alpha-aluminum oxide, Rh_Al defect, most favourable atomic arrangement for each defect charge / DD-r2SCAN (remark: the supercell may bias an open shell's anisotropy; not checked against measurements) / change in formation energy per unit tensile biaxial strain in the (001) plane for charge state -1 with the Fermi level at the valence band maximum: -344 meV/% / minimum ∂E_form/∂ε over orientations, uniaxial tension along [100] with lateral relaxation, charge state -1, Fermi level at E_v: -149 meV/% / max. dE_f/dε over orientations (uniaxial stress ∥ [100], tensile ε > 0, q = -1, E_F = E_VBM): -92 meV/%
monoclinic HfO2 in P21/c, Si on Hf's site, in its lowest form at each charge / HSE06 hybrid DFT (remark: the supercell may bias an open shell's anisotropy; not checked against measurements) / change in formation energy per unit tensile biaxial strain in the (001) plane for charge state +1 with the Fermi level at the valence band maximum: 212 meV/% / strain coefficient of the formation energy for uniaxial stress along [100], tension positive, charge state q = +1, E_F = VBM: 81 meV/%
α-quartz silica in P3_221, vanadium substitutional on Si, most favourable atomic arrangement for each defect charge / DD-r2SCAN (remark: the supercell may bias an open shell's anisotropy; not checked against measurements) / rate of change of formation energy with (001) in-plane biaxial tensile strain at charge 0: -53 meV/% / dE_f/dε for uniaxial stress ∥ [100] (ε > 0 in tension, q = 0, min. over orientations): -34 meV/% / strain sensitivity of the defect formation energy under [100] uniaxial tensile stress, signed maximum over orientations (q = 0): 1 meV/%